Computed values

the reaction BH2Br* → BHBr* + H* on Mo(321)
functional: harmonic transition-state theory on RPBE//rev-vdW-DF2
log10(kf/s⁻¹) at 200 °C: 8.8
log10(kf/s⁻¹) at 300 °C: 9.6
log10(kf/s⁻¹) at 400 °C: 10.1
log10(k_rev/s⁻¹) at 300 °C, per site at unit coverages: 8.4
log10 of the reactive sticking coefficient at 300 °C: 0.0

pseudomorphic Pt on Al(111), 3 monolayers
functional: r2SCAN+rVV10
work function: 5.82 eV
minimum first-layer–substrate Al distance: 2.53 angstrom
top-layer spin magnetic moment per atom (Hirshfeld, absolute value): 0.19 Bohr magnetons
surface d-band center vs. EF, top layer: -2.17 eV

non-crystalline In–Ga–Zn oxide with [In]:[Ga]:[Zn] = 2:2:1, O atom (bonded to 1 In, 1 Ga and 1 Zn; 2.83 Å from the defect) at interstitial H (charge -1; as H on metal; nearest metals Ga at 1.7 Å, Zn at 1.8 Å, Zn at 2.7 Å, Ga at 3.0 Å and Ga at 3.1 Å)
functional: HSE06 on r2SCAN geometries
remark: such values missed their lab check; a learned potential made the glass; usually not the lowest form at this charge
C_Q (e²qQ/h) of ¹⁷O: 4.88 MHz

OH-terminated amorphous SiO₂ (4.1 OH nm⁻²), reaction Mo(CO)6 → Mo(CO)5* + CO at a full inhibitor layer of acetic acid (bound by AcOH + OH* → C2H3O2* + H2O; 3.4 per nm²), 1.45 nm² supercell
functional: rev-vdW-DF2//r2SCAN+rVV10
remark: not checked against measurements; one patch of a glass that a learned potential made; the slab has a lower form
ΔE‡ relative to the separated reactants: 0.97 eV
surface reaction barrier starting from the adsorbed state: 1.52 eV
transition-state energy difference between the inhibited and uninhibited surfaces (inhibited − uninhibited, each at its best site): 0.45 eV
energy of the adsorbed products relative to the separated reactants: 0.65 eV
overall reaction energy, separated reactants to separated products: 0.83 eV